[r2SCAN with spin-orbit coupling in second variation] FeAl in P4/mmm: orbital moment m_L of the most magnetic atom calculated with r²SCAN = 0.051 μB
[r2SCAN with spin-orbit coupling in second variation] Mn5Ga in Cmmm, orthorhombic: orbital moment m_L of the most magnetic atom calculated with r²SCAN = 0.002 μB
[r2SCAN with spin-orbit coupling in second variation] L10-ordered MnIr: orbital moment m_L of the most magnetic atom calculated with r²SCAN = 0.067 μB
[r2SCAN with spin-orbit coupling in second variation] FeCo3Ni3 in I4mm: orbital moment m_L of the most magnetic atom calculated with r²SCAN = 0.040 μB
[r2SCAN with spin-orbit coupling in second variation] CaMnC in P4/nmm: orbital moment m_L of the most magnetic atom calculated with r²SCAN = 0.019 μB